DFT results

- tetragonal intermetallic KCdBi [No. 129]: DFT-PBEsol mean atomic volume 33 A^3/atom
- monoclinic intermetallic Ti$_{3}$Ni$_{4}$Zn [No. 12]: MACE-MPA-0 (machine-learned potential) mean atomic volume 13 A^3/atom
- monoclinic intermetallic AuIn$_{8}$Bi$_{2}$ [No. 12]: DFT-PBEsol mean atomic volume 27 A^3/atom
- orthorhombic intermetallic IrNi$_{5}$Au$_{2}$ [No. 71]: SevenNet-l3i5 (machine-learned potential) mean atomic volume 13 A^3/atom